{"formula": "gas-phase reaction ReH(CO)5 → Re(CO)5 + H", "xc": "a collision-limit estimate on r²SCAN-D4//PBE0-D3(BJ)", "remark": "not checked against measurements", "log10 of an upper bound on the high-pressure rate constant in s⁻¹ at 200 °C": -15.9, "log10 of an upper bound on the high-pressure rate constant in s⁻¹ at 300 °C": -10.2, "log10 of an upper bound on the high-pressure rate constant in s⁻¹ at 400 °C": -6.2}
{"formula": "the gas-phase reaction SbHMe2 → SbMe2 + H", "xc": "a collision-limit estimate on r²SCAN-D4//PBE0-D3(BJ)", "remark": "not checked against measurements", "log10 of an upper bound on the high-pressure rate constant in s⁻¹ at 200 °C": -13.4, "log10 of an upper bound on the high-pressure rate constant in s⁻¹ at 300 °C": -8.2, "log10 of an upper bound on the high-pressure rate constant in s⁻¹ at 400 °C": -4.5}
{"formula": "gas-phase reaction Zr(nPr)Cl3 → ZrCl3 + nPr", "xc": "a collision-limit estimate on r²SCAN-D4//PBE0-D3(BJ)", "remark": "not checked against measurements", "log10 of an upper bound on the high-pressure rate constant in s⁻¹ at 200 °C": -9.7, "log10 of an upper bound on the high-pressure rate constant in s⁻¹ at 300 °C": -4.7, "log10 of an upper bound on the high-pressure rate constant in s⁻¹ at 400 °C": -1.2}
{"formula": "the gas-phase reaction [BeEt2]2 → 2 BeEt2", "xc": "a collision-limit estimate on r²SCAN-D4//PBE0-D3(BJ)", "remark": "not checked against measurements", "log10 of an upper bound on the high-pressure rate constant in s⁻¹ at 200 °C": 8.0, "log10 of an upper bound on the high-pressure rate constant in s⁻¹ at 300 °C": 10.1, "log10 of an upper bound on the high-pressure rate constant in s⁻¹ at 400 °C": 11.5}
{"formula": "the gas-phase reaction AlCl3(CO) → AlCl3 + CO", "xc": "a collision-limit estimate on ωB97M-V//PBE0-D3(BJ)", "remark": "not checked against measurements; at the collision or kT/h limit", "log10 of an upper bound on the high-pressure rate constant in s⁻¹ at 400 °C": 13.1}
{"formula": "gas-phase reaction MgCp(iBu) → MgCp + iBu", "xc": "a collision-limit estimate on CCSD(T)//PBE0-D3(BJ)", "remark": "not checked against measurements", "log10 of an upper bound on the high-pressure rate constant in s⁻¹ at 200 °C": -9.4, "log10 of an upper bound on the high-pressure rate constant in s⁻¹ at 300 °C": -4.4, "log10 of an upper bound on the high-pressure rate constant in s⁻¹ at 400 °C": -0.9}
{"formula": "gas-phase reaction GaH2(SiMe3) → GaH2 + SiMe3", "xc": "a collision-limit estimate on r²SCAN-D4//PBE0-D3(BJ)", "remark": "not checked against measurements", "log10 of an upper bound on the high-pressure rate constant in s⁻¹ at 200 °C": -12.0, "log10 of an upper bound on the high-pressure rate constant in s⁻¹ at 300 °C": -6.9, "log10 of an upper bound on the high-pressure rate constant in s⁻¹ at 400 °C": -3.3}
{"formula": "gas-phase reaction PtI2 → PtI + I", "xc": "a collision-limit estimate on r²SCAN-D4//PBE0-D3(BJ)", "remark": "not checked against measurements; spin-orbit coupling is treated only roughly; the program warned about an electronic state", "log10 of an upper bound on the high-pressure rate constant in s⁻¹ at 200 °C": -13.0, "log10 of an upper bound on the high-pressure rate constant in s⁻¹ at 300 °C": -7.8, "log10 of an upper bound on the high-pressure rate constant in s⁻¹ at 400 °C": -4.1}
{"formula": "gas-phase reaction BF3(PMe3) → BF3 + PMe3", "xc": "a collision-limit estimate on CCSD(T)//PBE0-D3(BJ)", "remark": "not checked against measurements; at the collision or kT/h limit", "log10 of an upper bound on the high-pressure rate constant in s⁻¹ at 400 °C": 13.1}
{"formula": "gas-phase reaction Ge(tfac)2 → Ge(tfac) + tfac", "case": "tfac: trifluoroacetylacetonato", "xc": "a collision-limit estimate on ωB97M-V//PBE0-D3(BJ)", "remark": "not checked against measurements", "log10 of an upper bound on the high-pressure rate constant in s⁻¹ at 200 °C": -16.3, "log10 of an upper bound on the high-pressure rate constant in s⁻¹ at 300 °C": -9.8, "log10 of an upper bound on the high-pressure rate constant in s⁻¹ at 400 °C": -5.1}
{"formula": "gas-phase reaction Ir(EtCp)(cod) → Ir(EtCp) + cod", "case": "cod: 1,5-cyclooctadiene", "xc": "a collision-limit estimate on r²SCAN-D4//PBE0-D3(BJ)", "remark": "not checked against measurements", "log10 of an upper bound on the high-pressure rate constant in s⁻¹ at 200 °C": -31.9, "log10 of an upper bound on the high-pressure rate constant in s⁻¹ at 300 °C": -22.5, "log10 of an upper bound on the high-pressure rate constant in s⁻¹ at 400 °C": -15.8}
{"formula": "gas-phase reaction BMe3(NMe3) → BMe3 + NMe3", "xc": "a collision-limit estimate on ωB97M(2)//PBE0-D3(BJ)", "remark": "not checked against measurements; at the collision or kT/h limit", "log10 of an upper bound on the high-pressure rate constant in s⁻¹ at 300 °C": 13.1}